| crystal | symmetry | system | functional | remark | result |
|---|---|---|---|---|---|
| Si₂N₂O in the amorphous state | - | reaction Si-O + HBr → Si-Br + H-O of one molecule with one Si-O bond, at one 1.63 Å bond picked for a low transition state and for a low product, with the attacked Si bonded to 3 O and 1 N, and the leaving O to 2 Si at an angle of 120° to the bond, with the molecule beside it, before it reacts | r2SCAN+rVV10 | a learned potential made the glass | distance of the departing oxygen atom from the attacked silicon atom 1.63 angstrom; interatomic distance from the attacked Si center to the Br of the reacting molecule 3.24 angstrom; distance d(Br–H) between the molecule's Br and the H being transferred 1.43 angstrom; distance between the leaving O and the transferred H 2.71 angstrom |
| amorphous HfO₂ surface bearing 6.7 OH groups per nm² | - | tetrakis(dimethylamido)hafnium adsorbed on a full inhibitor layer of hexanethiol (bound by HexSH + OH* → C6H13S* + H2O; 4.2 per nm²), less one molecule per cell,, 1.19 nm² cell | optB88-vdW//r2SCAN+rVV10 | not checked against measurements; one patch of a glass that a learned potential made; the reference layer relaxed to a lower form | adsorption energy for molecular (undissociated) adsorption, negative if favorable -1.10 eV |
| gas-phase reaction AlH(CH3)Cl → AlH(CH3) + Cl | - | - | rev-vdW-DF2//PBE0-D3(BJ) | not checked against measurements | ΔrH(298 K) 491.3 kJ/mol |
| clean (110)-oriented GaAs surface | - | Si atom (bonded to N and 3 C) of intact adsorbed SiMe3(NMe2), coverage 0.74 per nm² | r2SCAN on r2SCAN+rVV10 geometries | - | atoms-in-molecules (AIM) charge on Si in the ground state 2.84 e; Q_Bader of Si (final state, incl. core-hole charge) 2.04 e; adsorbate Bader electron gain in the core-hole state (overstates charge transfer) 0.15 |
| lacunar spinel Nb₄GaS₈ | - | r2SCAN structure | LAK + Boltzmann transport with a constant relaxation time | the same calculation in r2SCAN missed its lab check on Hall coefficients for a constant mean free path | ordinary RH (295 K, B → 0) -15.0 ×10⁻¹⁰ m³/C |
| amorphous InGaZnO_x (In/Ga/Zn molar ratio 2/2/1) | - | In atom (bonded to 6 O; 2.64 Å from the defect) at interstitial H (charge -1; as H on metal; nearest metals Ga at 1.5 Å, Ga at 2.5 Å, In at 2.6 Å, In at 3.0 Å and In at 3.1 Å) | LAK on r2SCAN geometries | such values missed their lab check, which had only other elements; a learned potential made the glass; usually not the lowest form at this charge; includes a lasting rearrangement of the glass; the sign means little, as η is near 1 | indium-115 quadrupolar coupling C_Q -154 MHz |
| dissociation of adsorbed CH₃NHCH into adsorbed CH₃NHC and H on W(110) | - | - | harmonic transition-state theory on rev-vdW-DF2 | this method missed its lab check on barriers | lg(k_fwd/s⁻¹) at 200 °C 11.2; lg(k_fwd/s⁻¹) at 300 °C 11.5; lg(k_fwd/s⁻¹) at 400 °C 11.8; log10 of the reverse rate constant in s⁻¹ at 300 °C, per site at unit coverages 5.4 |
| gas-phase reaction [Pb(NH2)2]2 → 2 Pb(NH2)2 | - | - | ωB97M-V//PBE0-D3(BJ) | not checked against measurements | heat of dissociation at 298 K 147.0 kJ/mol; ΔG (298 K, 1 bar) 89 kJ/mol; ΔG (500 K, 1 bar) 47 kJ/mol; ΔG (700 K, 1 bar) 5 kJ/mol |
| gaseous MoO2Cl(OiPr) | - | name: chloro(isopropoxo)dioxomolybdenum | r2SCAN-D4//ωB97X-D3(BJ) | not checked against measurements; the ion is at best metastable | adiabatic ionization energy 9.97 eV |
| Si-terminated CoSi₂(111) slab with In substituted at one Si site 4.5 Å below the surface | - | - | r2SCAN+rVV10 on rescaled rev-vdW-DF2 geometries | the same calculation in rev-vdW-DF2 missed its lab check on pure metals; the thin clean slab is slightly more stable with its upper planes slid | reaction energy of In-for-Si substitution by InH₃ gas, with 3/2 H₂(g) and solid Si as by-products 0.09 eV; energy of the impurity at this site relative to the same kind of site 6.1 Å deep (negative means more stable here) 0.00 eV |
| gas-phase reaction TaF3Cl2 → TaF3Cl + Cl | - | - | CCSD(T)//PBE0-D3(BJ) | - | bond dissociation enthalpy (BDE) at 298 K 402.1 kJ/mol |
| 4H-SiC(0001) covered by adsorbed hydrogen | - | neutral Ga atom on Si's site, 0.98 nm² cell | HSE06-D3(BJ)//r2SCAN+rVV10 | a state is metallic, and so sensitive to the k-mesh; its electronic state is in doubt; its k-points omit Γ, so the gap may be too wide | computed gap of the thin slab with its surface states (with Ga in the third atomic layer) 0.16 eV; highest occupied level of the slab (with Ga in the third atomic layer, relative to vacuum) -6.60 eV; lowest unoccupied level of the slab (with Ga in the third atomic layer, relative to vacuum) -6.44 eV; computed gap of the thin slab with its surface states (with Ga in the fifth atomic layer) 0.10 eV; highest occupied level of the slab (with Ga in the fifth atomic layer, relative to vacuum) -6.53 eV; lowest unoccupied level of the slab (with Ga in the fifth atomic layer, relative to vacuum) -6.43 eV |
| Mg segregated at the Σ9 (221)[11̄0] symmetric tilt grain boundary in bcc Mo | - | one solute atom per 0.89 nm² | r2SCAN | this method missed its lab check | min E_seg vs. substitutional solute in bulk Mo (E_seg < 0: segregation favored) -0.93 eV |
| Pt | Fm3̄m, no. 225 | Nᵢ defect, under 1 bar each of NH3 and H2, if no compound forms | PBEsol on rescaled r2SCAN geometries | the same calculation in r2SCAN missed its lab check on heats of solution; run without spin, though r2SCAN would give the crystal moments | log₁₀ solubility of N (N/host atomic ratio) at 100 °C -38.2; log₁₀ solubility of N (N/host atomic ratio) at 400 °C -20.6; log₁₀ solubility of N (N/host atomic ratio) at 800 °C -12.3 |
| indium zinc oxide (amorphous, 1 In per 5 Zn) | - | Zn atom (bonded to 4 O; 2.87 Å from the defect) at interstitial H (charge +1; as a hydroxyl; nearest metals Zn at 2.3 Å, Zn at 2.4 Å, Zn at 2.4 Å, Zn at 2.5 Å and Zn at 2.9 Å) | r2SCAN | such values missed their lab check; a learned potential made the glass; includes a lasting rearrangement of the glass | zinc-67 quadrupolar coupling C_Q 12.3 MHz; asymmetry parameter η of the electric field gradient tensor 0.85 |
| gas-phase dissociative electron attachment e⁻ + SiMe3(CF3) → SiMe3⁻ + CF3 | - | - | ωB97M-V//ωB97X-D3(BJ) | not checked against measurements | minimum energy thermochemically required for the reaction at 0 K 3.23 eV |
| amorphous SnO2 | - | reaction Sn-O + HF → Sn-F + H-O of one molecule with one Sn-O bond, at one 1.93 Å bond picked for a low transition state, with the attacked Sn bonded to 5 O, and the leaving O to 2 Sn at an angle of 141° to the bond | PBE0-D3(BJ) on r2SCAN+rVV10 geometries | a learned potential made the glass; the molecule falls apart with no barrier; the attacked bond doesn't fully break | computed Eg(Γ) of the product cell 3.01 eV |
| gas-phase dissociative electron attachment e⁻ + MeOCH2CH2OMe → CH3OCH2CH2OCH2 + H⁻ | - | parent molecule: 1,2-dimethoxyethane | B2GP-PLYP-D3(BJ)//ωB97X-D3(BJ) | not checked against measurements | minimum energy thermochemically required for the reaction at 0 K 3.49 eV |
| rutile TiO₂ with 2 Ga_Ti and 1 V_O per 8-f.u. cell | - | lowest arrangement found, (110) film at +2% biaxial strain, space group P1, the ideal rutile cell's axes a ≤ b | r2SCAN+rVV10 | not checked against measurements; for one orientation of the dopants; the cell is polar, so this may be a frozen ferroelectric's response; undoped rutile TiO2 comes out much too soft; includes local shifts around the defects | formal-charge ionic polarization 14.1 μC/cm2 |
| amorphous SiO₂ slab bearing 4.1 OH per square nanometer of surface | - | band of the antisymmetric N-C stretch of CH3 bonded to N (mixed with the rock of CH3 bonded to N; one mode per cell) at the reacting site after the step O-H* + O-Hf(C5H5)(NMe2)2* → (O)2Hf(C5H5)(NMe2)* + HNMe2 (earlier: HfCp(NMe2)3 binds at O-H and loses NMe2 as HNMe2), 1.5 nm² cell | r2SCAN+rVV10 | such values missed their lab check in r2SCAN+rVV10; one small patch, and a learned potential made the glass; the product may have lower forms | wave number (harmonic) 1138 cm^-1 |
| gaseous TiCpCl3 | - | 10 Pa in 100 Pa of N2 | unimolecular rate theory on PBE0-D3(BJ) | the same calculation in ωB97M-V missed its lab check on main-group rates | log10 of an upper bound on the summed rates of all one-step unimolecular decomposition channels in s⁻¹ at 100 °C -22.5; log10 of an upper bound on the summed rates of all one-step unimolecular decomposition channels in s⁻¹ at 200 °C -13.6; log10 of an upper bound on the summed rates of all one-step unimolecular decomposition channels in s⁻¹ at 300 °C -7.9; log10 of an upper bound on the summed rates of all one-step unimolecular decomposition channels in s⁻¹ at 400 °C -3.9; temperature at which the maximum estimate of the total one-step unimolecular dissociation rate reaches 0.01 s⁻¹ 460 °C |
| clean TiN (100) facet | - | reaction MeSH → SMe* + H* (by S-H scission, with the H going to the surface's N; MeSH = methanethiol), 1.16 nm² cell, gas at 10 Pa | transition-state theory on rev-vdW-DF2//r2SCAN+rVV10 | this method missed its lab check on sticking probabilities; the product can fall back, so it assumes a further step that takes 1 s; with estimated vibrations | log10 of net reaction events per site per second at 150 °C, disregarding competing reactions -5.8; log10 of net reaction events per site per second at 250 °C, disregarding competing reactions -7.1; log10 of net reaction events per site per second at 350 °C, disregarding competing reactions -8.0; log10 of net reaction events per site per second at 450 °C, disregarding competing reactions -8.6 |
| the product complex of the gas-phase ligand exchange Pt(MeCp)(CH3)3 + AlCl3 → Pt(MeCp)(CH3)2Cl + Al(CH3)Cl2 | - | singlet | ωB97X-D3(BJ) | - | Pt-C internuclear distance for the bond broken in going from reactants to products 5.40 angstrom; Mayer bond order of the Pt–C bond broken in the reaction 0.00; Al-Cl internuclear distance for the bond broken in going from reactants to products 2.29 angstrom; Mayer bond order of the Al–Cl bond broken in the reaction 0.67; platinum–chlorine distance for the bond that the reaction forms 2.38 angstrom; Pt–Cl Mayer BO (bond made in the reaction) 0.50 |
| Zr₂Si | I4/mcm, no. 140 | - | TASK | not checked against measurements | ballistic conductance per unit area across the (001) plane 0.534 ×10¹⁵ S/m²; ballistic conductance per unit area across the (100) plane 0.286 ×10¹⁵ S/m²; ballistic conductance per unit area across the (110) plane 0.282 ×10¹⁵ S/m²; ballistic conductance per unit area across the (101) plane 0.463 ×10¹⁵ S/m²; ballistic conductance per unit area across the (111) plane 0.422 ×10¹⁵ S/m²; ballistic conductance per area, mean over all planes 0.387 ×10¹⁵ S/m² |
| pristine Ru(0001) | - | reaction C6H13S* + H2 → HexSH + H* at a full inhibitor layer of hexanethiol (bound by HexSH → C6H13S* + ½ H2; 5.7 per nm²), 1.57 nm² cell | r2SCAN+rVV10 | - | Bader atomic charge of the S atom taking part in the reaction, at the transition state -0.27 e |
| pristine Pd(110) | - | recoil ejection of Pd from the surface, kick along the outward normal to the Pd atom, which has 7 Pd-Pd bonds to the surface and is outermost, 0.86 nm² cell at 0 K | PBEsol on r2SCAN geometries | the same calculation in r2SCAN missed its lab check on differences between elements' cohesive energies | ΔE for removal of neutral Pd to infinity (all atoms frozen) 4.92 eV |
| PtSi | Pnma | (100) surface, outer planes as cut: Si/Pt2/Si/Si at depths of 0.0/1.0/2.0/2.8 Å, axes: 5.7 × 3.6 × 6.0 Å | r2SCAN+rVV10//rev-vdW-DF2 | not checked against measurements | E_surf 1.90 J/m2 |
| clean p(2×2)-reconstructed Ge(100) surface with asymmetric (buckled) dimers after uptake of 6.3 H atoms/nm² | - | 1.28 nm² cell | r2SCAN+rVV10 | - | mean QTAIM (Bader) atomic charge in the starting surface, surface Ge subsequently bonded to 1 added H 0.07 e; avg. Bader partial charge, surface Ge carrying 1 added H, after modification 0.31 e; initial mean bond distance to back-bonded Ge neighbours, intact bonds, for surface Ge that takes up 1 added H 2.500 angstrom; final mean length of surviving Ge–Ge back bonds at surface Ge coordinated by 1 added H 2.463 angstrom |
| AlMe2Cl adsorbed on bare Si0.5Ge0.5(100), with buckled dimers (p(2×2)) | - | coverage 0.82 per nm², reacted: split into AlCH3Cl (on Ge and Si) and CH3 (on Si), 1 Al-C bond opened | rev-vdW-DF2//r2SCAN+rVV10 | the same calculation in r2SCAN+rVV10 missed its lab check; one random arrangement of the alloy; counts from the monomer, though the vapour can be largely dimers; other products may be lower | ΔE_ads, reactive, from the gas phase (exothermic < 0) -2.05 eV |
| gas-phase dissociative ionization e⁻ + BCl(OiPr) → B(OiPr)⁺ + Cl + 2 e⁻ | - | - | CCSD(T)//ωB97X-D3(BJ) | not checked against measurements | minimum energy thermochemically required for the reaction at 0 K 11.69 eV |
| PbCdCa | P6̄2m, no. 189 | r2SCAN structure | LAK + Boltzmann transport with a constant mean free path | not checked against measurements | orbital MR (B ⊥ I, Bλ = 100 T nm, three-axis average) 2.6 %; orbital MR (B ⊥ I, Bλ = 1000 T nm, three-axis average) 110 %; orbital Δρ∥/ρ0 averaged over three axes at Bℓ = 100 T·nm 0.76 %; orbital Δρ∥/ρ0 averaged over three axes at Bℓ = 1000 T·nm 14 % |
| reaction RhCp(CO)2* → RhCp(CO)* + CO* on Rh(111) precovered with 5.1 O per nm² | - | 1.57 nm² cell | harmonic transition-state theory on rev-vdW-DF2 | this method missed its lab check on clean surfaces' barriers; the saddle has no imaginary mode on a rigid slab; may be too fast, as any rise to the separated fragments isn't counted | lg(k_fwd/s⁻¹) at 200 °C 11.9; lg(k_fwd/s⁻¹) at 300 °C 12.0; lg(k_fwd/s⁻¹) at 400 °C 12.1; log10 γ (reaction probability per gas-phase collision with the surface, no blocking by the layer, 300 °C) 0.0 |